Within DFT-PBE, Ru₄SiPd (P6̄m2) (lattice fixed to that of Ru₄SiGe) is found to have a near-Fermi-level density of states (DOS, window half-width ≈ 0.2 eV) of 1.392 states/eV per atom, a spin polarisation near the Fermi level of 1.79 % and a largest on-site spin moment of 0.540 Bohr magnetons.
Within PW91, ZrTaF₆ (Fm3̄m) is found to have a near-Fermi-level density of states (DOS, window half-width ≈ 0.2 eV) of 0.844 states/eV per atom.
RuNiGaAl (P4mm) (ε_biax = -3% in the (001) plane, all other strains zero) was studied in DFT-PBEsol, where its near-Fermi-level density of states (DOS, window half-width ≈ 0.2 eV) equals 0.341 states/eV per atom, its mean carrier speed at the Fermi energy equals 5.455 10⁵ m/s, its strain energy equals 33.71 meV atom⁻¹ and its ⟨σ_∥⟩ (tension positive) equals -15.28 GPa.
CoNi₃Ge₄ (Pm) (biaxially strained by -2.4% in the (001) plane) was studied in DFT-PBEsol, where its near-Fermi-level density of states (DOS, window half-width ≈ 0.2 eV) equals 0.326 states/eV per atom, its strain energy equals 12.06 meV atom⁻¹ and its ⟨σ_∥⟩ (tension positive) equals -6.310 GPa.
Within DFT (r2SCAN), Ag2Cu3InSn2 (Pm) (-2% biaxial strain in the (100) plane) is found to have a near-Fermi-level density of states (DOS, window half-width ≈ 0.2 eV) of 0.338 states/eV per atom, a strain energy of 4.678 meV atom⁻¹ and a ⟨σ_∥⟩ (tension positive) of -1.601 GPa.
Within MS2, CoHgAsBr (P3m1) (remark: doubtful) is found to have a near-Fermi-level density of states (DOS, window half-width ≈ 0.2 eV) of 0.372 states/eV per atom.
Within revPBE, WNi₃GeSi₃ (Pm) is found to have a near-Fermi-level density of states (DOS, window half-width ≈ 0.2 eV) of 0.403 states/eV per atom.
Within vdW-DF-cx, IrNi₂Cu₂Al₅ (Cm) is found to have a near-Fermi-level density of states (DOS, window half-width ≈ 0.2 eV) of 0.363 states/eV per atom.